Simulation summary

Compound  Space group  Functional  Calculated band gap [eV]
MgSi4C4  R-3m  an optimally tuned hybrid  2.52